Q: What does r²SCAN ΔSCF give for an O atom (neighbours Zn at 1.81 Å (which has 3 O), Ga at 1.83 Å (4 O), In at 2.10 Å (4 O); 3.99 Å from the defect) at an O vacancy holding one H (charge +1; as H on metal; the missing O was bonded to 2 In and 1 Ga; nearest metals In at 2.0 Å, Ga at 2.0 Å, In at 2.1 Å, Ga at 3.0 Å and In at 3.5 Å) in amorphous InGaZnO4 of low density (5.24 g/cm³) (remark: not checked against measurements; a learned potential made the glass; without the cell's charged background, about 0.2 eV higher per unit of positive charge)?
A: The core-level O 1s binding-energy shift (relative to its element's mean in the defect-free film) is 0.78 eV.

Task: estimate the PBEsol ΔSCF on r²SCAN+rVV10 geometries result for an O atom (in OH; bonded to H, and to C of the surface; donating an H bond to O) of reacted O3 (split into CH3O (with CH3 from the slab, with no bond to the surface) and O2 (on C and Si)) on amorphous SiO$_2$ surface at a coverage of 4.1 Si-CH$_3$ groups per nm² (surface coverage 0.69 nm⁻²) (remark: not checked against measurements; one small patch, and a learned potential made the glass; other products may be lower).
Answer: core-level O 1s binding-energy shift (relative to O bonded to O in gaseous O3) -3.54 eV